Simulation summary

Crystal	Space group	System	Theory	Remark	Result
SrIrNiP2	I-4m2	-	DFT (r2SCAN)	-	density of states within about 0.2 eV of the Fermi level 0.715 states/eV per atom; Drude plasma energy (mean over directions) 4.522 eV; Drude plasma energy (in the basal plane) 4.966 eV; Drude plasma energy (along c) 3.468 eV; resistivity times mean free path, ρλ (mean over directions) 12.52 10⁻¹⁶ Ω m²; resistivity times mean free path, ρλ (in the basal plane) 10.18 10⁻¹⁶ Ω m²
L12 TaRh3	Pm-3m	-	hybrid DFT (HSE06)	-	density of states within about 0.2 eV of the Fermi level 0.335 states/eV per atom; mean Fermi velocity 6.977 10⁵ m/s
3R-tantalum(IV) selenide	-	+3% shear strain between [1-100] and [11-20]	rev-vdW-DF2	-	density of states within about 0.2 eV of the Fermi level 0.812 states/eV per atom; mean Fermi velocity 2.592 10⁵ m/s; energy relative to the unstrained cell 3.442 meV/atom; shear stress 1.606 GPa
distrontium copper trioxide	Immm	+1% uniaxial strain along [001]	r²SCAN+rVV10	-	density of states within about 0.2 eV of the Fermi level 0.117 states/eV per atom; energy relative to the unstrained cell 0.847 meV/atom; uniaxial stress, positive in tension 1.845 GPa
ScGa3Se2Te4	R3m	-	DFT (LDA)	-	density of states within about 0.2 eV of the Fermi level 0.424 states/eV per atom
CaScCu2Ge2	P-3m1	-	DFT (LDA)	-	density of states within about 0.2 eV of the Fermi level 0.394 states/eV per atom
BaAuAgSnGe	C2	-	MS-PBEl	-	density of states within about 0.2 eV of the Fermi level 0.354 states/eV per atom
Cd2Ag3	Immm	-4.5% uniaxial strain along [001], other dimensions held	DFT (r2SCAN)	-	density of states within about 0.2 eV of the Fermi level 0.265 states/eV per atom; energy relative to the unstrained cell 18.72 meV/atom; uniaxial stress, positive in tension -7.654 GPa
TaHfWMo	P4mm	on the lattice of TaNbWMo	DFT (PBEsol)	-	density of states within about 0.2 eV of the Fermi level 1.080 states/eV per atom; mean Fermi velocity 5.239 10⁵ m/s; Drude plasma energy (mean over directions) 8.006 eV; Drude plasma energy (in the basal plane) 7.988 eV; Drude plasma energy (along c) 8.042 eV; resistivity times mean free path, ρλ (mean over directions) 5.064 10⁻¹⁶ Ω m²
PtNiGeSi	Pmc2_1	-	OFR2	-	density of states within about 0.2 eV of the Fermi level 0.263 states/eV per atom
La5LuIn2N2	I4/mmm	-	WC	-	density of states within about 0.2 eV of the Fermi level 0.541 states/eV per atom
yttrium hypocarbide	P-3m1	-	DFT (LDA)	-	density of states within about 0.2 eV of the Fermi level 1.030 states/eV per atom; mean Fermi velocity 2.277 10⁵ m/s
BeCu2PbSe4	I-42m	-	DFT (PBEsol)	-	density of states within about 0.2 eV of the Fermi level 0.384 states/eV per atom; shear modulus (Hill average) 21.16 GPa; Young's modulus (Hill average) 57.26 GPa; elastic constant C11 84.95 GPa; elastic constant C12 53.71 GPa; elastic constant C13 57.31 GPa
TaRh2Al3	P4/mmm	-	DFT (PBEsol)	-	density of states within about 0.2 eV of the Fermi level 0.355 states/eV per atom; shear modulus (Hill average) 98.09 GPa; Young's modulus (Hill average) 251.2 GPa; elastic constant C11 331.9 GPa; elastic constant C12 118.2 GPa; elastic constant C13 142.7 GPa
Pt2CoIn	P4/mmm	-	DFT (r2SCAN)	-	density of states within about 0.2 eV of the Fermi level 0.555 states/eV per atom; mean Fermi velocity 3.458 10⁵ m/s; spin polarisation near the Fermi level -54.36 %; largest spin moment on one atom 2.118 μB
W3VC2N2	R-3m	-	SCAN	-	density of states within about 0.2 eV of the Fermi level 0.604 states/eV per atom
MoPt2Ag	P4/mmm	-	AM05	-	density of states within about 0.2 eV of the Fermi level 0.552 states/eV per atom; mean Fermi velocity 5.175 10⁵ m/s
B19 MoIr	-	+1% biaxial strain in the (001) plane	vdW-DF2	-	density of states within about 0.2 eV of the Fermi level 0.796 states/eV per atom; mean Fermi velocity 5.135 10⁵ m/s; energy relative to the unstrained cell 5.165 meV/atom; mean in-plane stress, positive in tension 5.109 GPa
Mo2Pd5Ir	Amm2	+2.25% shear strain between [100] and [001]	r²SCAN+SOC	-	density of states within about 0.2 eV of the Fermi level 0.725 states/eV per atom; energy relative to the unstrained cell 1.754 meV/atom; shear stress 1.697 GPa
Hf3CN2	Immm	on the lattice of Hf3BN2	vdW-DF3-opt2	-	density of states within about 0.2 eV of the Fermi level 0.269 states/eV per atom
VCrIr3Mn3	P-6m2	+2% uniaxial strain along [11-20], other dimensions held	DFT (r2SCAN)	doubtful: the cells may be in different spin or electronic states, so their differences needn't come from the stated change	density of states within about 0.2 eV of the Fermi level 0.895 states/eV per atom; energy relative to the unstrained cell -230.9 meV/atom; uniaxial stress, positive in tension -18.09 GPa
Ga2B2N2SbAs	Cm	-	hybrid DFT (HSE06)	-	density of states within about 0.2 eV of the Fermi level 0.043 states/eV per atom
BaLaAg2Sb2	P-3m1	on the lattice of BaLaPd2Sb2	DFT (r2SCAN)	-	density of states within about 0.2 eV of the Fermi level 0.484 states/eV per atom; Drude plasma energy (mean over directions) 2.218 eV; Drude plasma energy (in the basal plane) 2.695 eV; resistivity times mean free path, ρλ (mean over directions) 35.01 10⁻¹⁶ Ω m²; resistivity times mean free path, ρλ (in the basal plane) 23.84 10⁻¹⁶ Ω m²
Sr3CaCu2	P4/mmm	-	WC	-	density of states within about 0.2 eV of the Fermi level 0.904 states/eV per atom
W3VC4	Pmm2	-	DFT (PBEsol)	-	density of states within about 0.2 eV of the Fermi level 0.434 states/eV per atom; shear modulus (Hill average) 242.3 GPa; Young's modulus (Hill average) 598.5 GPa; Poisson's ratio (Hill average) 0.235; longitudinal speed of sound in a polycrystal 7.196 km/s; transverse speed of sound in a polycrystal 4.236 km/s
NbCo3Al2	P4/mmm	at 20 GPa	hybrid DFT (HSE06)	-	density of states within about 0.2 eV of the Fermi level 0.290 states/eV per atom
MgIr2In	Fm-3m	-	HSEsol	-	density of states within about 0.2 eV of the Fermi level 0.211 states/eV per atom; mean Fermi velocity 12.19 10⁵ m/s
Pt4Au	C2/m	-	DFT (r2SCAN)	-	density of states within about 0.2 eV of the Fermi level 1.359 states/eV per atom
alpha-Sn	Fd-3m	+0.5% biaxial strain in the (110) plane	DFT (LDA)	-	density of states within about 0.2 eV of the Fermi level 0.058 states/eV per atom; energy relative to the unstrained cell 0.451 meV/atom; mean in-plane stress, positive in tension 0.410 GPa
Rh4Ga3Ge	P4/mmm	-	DFT (r2SCAN)	-	density of states within about 0.2 eV of the Fermi level 0.359 states/eV per atom; shear modulus (Hill average) 56.12 GPa; Young's modulus (Hill average) 154.3 GPa; elastic constant C11 327.2 GPa; elastic constant C12 101.2 GPa; elastic constant C13 186.3 GPa
bcc elemental tantalum	-	+2% uniaxial strain along [001], other dimensions held	HISS+SOC	-	density of states within about 0.2 eV of the Fermi level 1.028 states/eV per atom; mean Fermi velocity 6.822 10⁵ m/s
TaNi6Sn	P4/mmm	-1% biaxial strain in the (110) plane	DFT (r2SCAN)	-	density of states within about 0.2 eV of the Fermi level 0.538 states/eV per atom; energy relative to the unstrained cell 2.981 meV/atom; mean in-plane stress, positive in tension -3.969 GPa